We ran transition-state theory on HSE06-D3(BJ)//r²SCAN+rVV10 on the reaction [C11H19O2]* + Ru(EtCp)2 → EtCp* + [C11H19O2]Ru(EtCp)* (Ru(EtCp)2 = bis(ethylcyclopentadienyl)ruthenium) at a full inhibitor layer of 2,2,6,6-tetramethyl-3,5-heptanedione (enol) (bound by Hthd + OH* → C11H19O2* + H2O; 1.4 per nm²), less one molecule per cell, on amorphous SiO2 with 4.1 OH per nm² (1.45 nm² cell, gas at 10 Pa) (remark: not checked against measurements; from a constrained structure, not a true saddle; one patch of a glass that a learned potential made; the slab has a lower form; with estimated vibrations) and found that its log10 of the rate constant from the adsorbed state in s⁻¹ at 250 °C is -53.1.

When the reaction O-H* + Mo(MeCp)(CO)2(NO) → O-Mo(CO)2(NO)* + MeCpH (Mo(MeCp)(CO)2(NO) = dicarbonyl(methylcyclopentadienyl)(nitrosyl)molybdenum) at a full inhibitor layer of bis(dimethylamino)dimethylsilane (bound by SiMe2(NMe2)2 + H* → SiC4H12N* + C2H7N; 1.8 per nm²), less one molecule per cell, on amorphous Al2O3 surface with an OH density of 7.2 nm⁻² (1.11 nm² supercell, gas pressure 10 Pa) is calculated with transition-state theory on optB88-vdW//r²SCAN+rVV10 (remark: not checked against measurements; one patch of a glass that a learned potential made; the slab has a lower form; with estimated vibrations), the log10 of the rate constant from the adsorbed state in s⁻¹ at 250 °C is -0.7.